Calculated properties

* Lu-doped wurtzite AlN with Lu on 8.33% of cation sites, (0001) film at -3% biaxial strain, one quasi-random Al44Lu4N48 cell: r²SCAN+rVV10 average volume per cation 20.75 Å³, lattice parameter ratio c/a 1.669, average internal structural parameter u 0.3746, mean in-plane stress (tensile positive) -14.3 GPa
* the gas-phase dissociation CH3CHF2⁺ → CH3CHF + F⁺, parent molecule: 1,1-difluoroethane: ωB97M-V//ωB97X-D3(BJ) (remark: not checked against measurements) 0 K dissociation energy 11.08 eV
* SiClN(CH3)2(a) → N(CH3)2(a) + SiCl(a) at the Si-terminated NiSi2(111) surface: rev-vdW-DF2 (remark: this method missed its lab check) forward activation barrier from the adsorbed reactant 0.41 eV
* Ga1 In1 O4 Zn1 in #10, Na interstitial migration, with its cations ordered, path: the lowest for long-range travel along one line, charge +1: GGA-PBEsol (remark: a rival form or path lies close; not checked against measurements) lowest principal component of the activation elastic dipole tensor, transition state minus the orientation average of the ground state (positive if the crystal expands) -1.0 eV, second-largest eigenvalue of the migration dipole tensor P_sad − ⟨Pgs⟩, ground state averaged over its orientations, positive sign for dilation 5.3 eV, largest eigenvalue of ΔPij = Pij(saddle) − ⟨Pij(ground state)⟩ averaged over orientations (positive for lattice expansion) 11.0 eV
* amorphous indium gallium zinc oxide with an atomic ratio of In:Ga:Zn = 2:1:1, Ga atom (bonded to 4 O; 3.49 Å from the defect) at an O vacancy holding two H (charge +2; as one H on metal and a hydroxyl; the missing O was bonded to 2 Ga and 1 Zn; nearest metals Ga at 1.8 Å, Ga at 1.9 Å, Zn at 2.1 Å, Ga at 2.5 Å and Ga at 3.7 Å): LAK on r²SCAN geometries (remark: such values missed their lab check; a learned potential made the glass) ⁷¹Ga QCC (C_Q) -15.3 MHz
* (0001)-oriented β-Si3N4 with surface concentrations of 6.0 × 10¹⁴ NH2/cm² and 6.0 × 10¹⁴ NH/cm², N atom (in C4H15HfN4; bonded to 2 C and Hf; one of 2 alike) of the adsorbed product of the step N-Hf(NMe2)3* + N2H4 → N-Hf(NMe2)2(NHNH2)* + HNMe2 (earlier: Hf(NMe2)4 binds at N-H and loses NMe2 as HNMe2), coverage 0.67 per nm²: r²SCAN ΔSCF on r²SCAN+rVV10 geometries (remark: not checked against measurements; the product may have lower forms) N 1s core-level shift with respect to N bound to 2 C and Hf in gas-phase Hf(NMe2)4 -1.75 eV, ΔBE_initial(N 1s) relative to N bound to 2 C and Hf in gas-phase TDMAHf -0.94 eV, screening component of ΔEB(N 1s) vs. N bound to 2 C and Hf in TDMAH vapor -0.81 eV
* gas-phase dissociative electron attachment e⁻ + RhCp(C2H4)(CO) → Rh(C2H4)(CO) + Cp⁻: PBE0-D3(BJ)//ωB97X-D3(BJ) (remark: not checked against measurements) thermochemical threshold at 0 K 1.77 eV
* gaseous (2,4-dimethylpentadienyl)(ethylcyclopentadienyl)ruthenium (Ru(EtCp)(dmpd)), Ru atom (bonded to 10 C), isolated molecule: r²SCAN on r²SCAN+rVV10 geometries ground-state partial charge on Ru from Bader analysis 0.66 e, Ru Bader charge (core-hole state, incl. hole charge) 0.38 e
* amorphous Ga-Zn-O with Ga:Zn = 5:1, Ga atom (neighbours O at 1.83, 1.87 and 1.89 Å; nearest metal Ga at 2.63 Å; 1.85 Å from the defect) with the most spin in its sphere at an O vacancy holding one H (charge 0; as H on metal; the missing O was bonded to 3 Ga; nearest metals Ga at 1.7 Å, Ga at 1.9 Å, Ga at 2.1 Å, Ga at 3.4 Å and Ga at 3.5 Å): r²SCAN (remark: not checked against measurements; a learned potential made the glass; it may ionize in a larger cell; this method's Ga and In couplings were 30 to 70% too small in two measured radicals; the isotropic part lacks core polarization; this form is never the stable one in HSE06) ⁶⁹Ga Fermi-contact hyperfine constant 1661 MHz, ⁶⁹Ga hyperfine tensor principal component with the smallest absolute value 1613 MHz, ⁶⁹Ga hyperfine tensor eigenvalue of second-largest magnitude 1615 MHz, ⁶⁹Ga hyperfine principal value (largest in magnitude) 1755 MHz
* tetragonal (P42/nmc) Hf0.5Zr0.5O2 co-doped with 3.12 at.% Sc and 3.12 at.% P (cation basis), stress-free, one quasi-random Hf15Zr15ScPO64 cell: HSE (remark: the same calculation in r2SCAN+rVV10 missed its lab check; functionals disagree widely) direction-averaged clamped-strain static permittivity 65.2, minimum principal static dielectric constant (clamped, constant strain) 23.0, intermediate principal clamped static permittivity ε^S 65.0, highest principal static k value at fixed strain 107.8
* reaction CH3C(CH2)CH3* → CH3C(CH2)CH2* + H* on Al-terminated RuAl(100) precovered with 1.9 tmm per nm², 1.07 nm² cell, tmm: trimethylenemethane: r²SCAN+rVV10//rev-vdW-DF2 (remark: the same calculation in rev-vdW-DF2 missed its lab check on clean surfaces' barriers) forward activation barrier from the adsorbed reactant 1.09 eV, transition-state energy relative to the separately adsorbed products 1.43 eV, transition-state energy relative to that on the clean surface, both referenced to the gas phase -0.03 eV
* initially clean Cu(111) with 6.1 H atoms added per nm², recoil ejection of H from the surface, kick along the outward normal to the H atom, which has 3 H-Cu bonds to the surface and is outermost, 0.66 nm² cell at 0 K: r²SCAN mean length of its H-Cu bonds to the surface (before the kick) 1.73 Å, initial Bader charge of the H recoil atom -0.27 e, avg. Bader charge (bonded Cu neighbors, pre-kick) 0.17 e
* bond cleavage in Mo(NH2)I* yielding Mo(NH)I* and H* on the Mo/N-terminated (001) facet of β-phase Mo2N: harmonic transition-state theory on RPBE//rev-vdW-DF2 (remark: the program warned about an electronic state) base-10 logarithm of the forward reaction rate constant in s⁻¹ at 200 °C 1.3, base-10 logarithm of the forward reaction rate constant in s⁻¹ at 300 °C 3.4, base-10 logarithm of the forward reaction rate constant in s⁻¹ at 400 °C 4.9, log10 of the reverse reaction rate per site in s⁻¹ at unit coverages and 300 °C 1.8
* amorphous Al2O3 with 7.2 OH/nm², reaction OH* + EtOH → OEt* + H2O (EtOH = ethanol), 1.11 nm² cell: ωB97M-V//r²SCAN+rVV10 (remark: not checked against measurements; one patch of a glass that a learned potential made; the slab has a lower form) ΔE_rxn (separated reactants → adsorbed products) -0.58 eV, overall reaction energy, separated reactants to separated products -0.08 eV, desorption energy of the gaseous by-product 0.49 eV
* tBuOH adsorbed on fluorinated monoclinic HfO2(-111), with 18.3 F per nm², coverage 0.76 per nm², intact: HSE06-D3//r²SCAN+rVV10 (remark: not checked against measurements; the surface is metastable, as it has a lower form; a bond of the surface opens) adsorption energy, negative when adsorption is favourable -1.44 eV
* gaseous Ru(C6H6)(chd), name: (benzene)(1,3-cyclohexadiene)ruthenium: ωB97M-V//ωB97X-D3(BJ) (remark: not checked against measurements) vertical ionization potential 6.77 eV, adiabatic IE 6.16 eV
* Ge(100)-p(2×2) + 9.4 N/nm², adsorbed on the bare buckled-dimer surface, reaction NH3(g) → N(surface) + 3/2 H2(g), 1.28 nm² cell: r²SCAN+rVV10 (remark: this method missed its lab check on metals; a rebuilt layer, which a real surface needn't reach) mean energy of reaction for building up this coverage from zero 1.05 eV
* doubly H-occupied O vacancy in amorphous indium gallium zinc oxide (In:Ga:Zn = 5:1:3), mean over sites: HSE (remark: a learned potential made the glass; not checked against measurements; a larger cell would probably lower r2SCAN's barrier at most sites) lowest single-hop energy barrier to rearrangement of two cation-bound H into one cation-bound H and an OH group at net charge 0 1.37 eV, lowest single-step barrier for H2 formation from two metal-bound H atoms in charge state 0 1.14 eV
* Cu2 O1 in #224, Ca on the Cu site: HSE (remark: a further charge may be stable; this method missed its lab check) most positive stable charge state 1 e, lowest stable charge state q 0.00 e
* Pd5GaP in P4/mmm, r2SCAN structure: HSE06 + Boltzmann transport with a constant relaxation time (remark: the same calculation in r2SCAN missed its lab check on Hall coefficients for a constant mean free path; the lattice has imaginary phonons at 295 K in one or more functionals; the mean Hall coefficient's sign depends on the scattering that is assumed) ordinary Hall coefficient for B ∥ a and ωcτ ≪ 1 at 295 K (RH < 0 for electrons) 3.76 ×10⁻¹⁰ m³/C, ordinary Hall coefficient R0 in the low-field limit (T = 295 K, H ∥ c, negative for electrons) 0.385 ×10⁻¹⁰ m³/C, 295 K ordinary Hall coeff. (low field, avg. over directions, − for electrons, + for holes) 2.63 ×10⁻¹⁰ m³/C
* (111) face of silicon capped with chlorine atoms, reaction SiCl2(g) + Cl* → SiCl3* (insertion in a surface bond) at a surface Si atom, 1.15 nm² cell: RPBE//r²SCAN+rVV10 (remark: not checked against measurements) surface reaction barrier from the adsorbed reactant, E_act 1.55 eV, saddle-point energy relative to the separated reactants 1.70 eV, reverse barrier 1.35 eV, overall reaction barrier, maximum energy rise from any state to a subsequent state 1.70 eV
* lone Rh atom on free-standing trigonal-prismatic (1H) monolayer MoS2 with two O replacing the stacked S pair of one column: rev-vdW-DF2 on r²SCAN+rVV10 geometries (remark: the same calculation in r2SCAN+rVV10 missed its lab check; a site away from the opening is lower) −ΔE_ads at the most stable site, relative to the free atom 2.89 eV, energy of the lowest-energy site referenced to the adatom on the pristine sheet 0.40 eV
* F at the (11-22)[1-100] symmetric tilt grain boundary of hcp Ru, one solute atom per 0.95 nm²: RPBE (remark: only its sign in r2SCAN was checked against measurements) Rice-Wang ΔW_sep per solute, most favorable free-surface site on either side of the fracture (< 0 embrittling) -4.61 eV
* rock-salt GaN co-doped with 8.33 at.% Ca and 8.33 at.% Zr (cation basis), stress-free, one quasi-random Ga40Ca4Zr4N48 cell: HSE06 on r²SCAN+rVV10 geometries (remark: the same calculation in r2SCAN+rVV10 missed its lab check) energy relative to the wurtzite-type (B4) structure 656.3 meV per formula unit